Computed values

barium calcium tungstate (Ba2CaWO6) (space group #225)
functional: r²SCAN
compression modulus: 125 GPa

BaY2Hf4Se12 (space group #12)
functional: r2SCAN+rVV10
compression modulus: 34 GPa

Y2RuIr (space group #225)
functional: r²SCAN
compression modulus: 132 GPa

Ga12SbAs2P9 (space group #8)
functional: r2SCAN+rVV10
compression modulus: 83 GPa

KSc2Zr2C3F2 (space group #166)
functional: r2SCAN+rVV10
compression modulus: 121 GPa

LiBTeO5 (space group #14)
functional: r²SCAN
compression modulus: 137 GPa

LaHf2N3 (space group #164)
functional: r²SCAN
compression modulus: 203 GPa

Co4IrPd4 (space group #63)
functional: r²SCAN
compression modulus: 200 GPa